crystal  space group  system  functional  net magnetization [μB/atom]
CdMn2Br6  P-31m  isolated sheet, 2 layers  DFT-LDA  1.1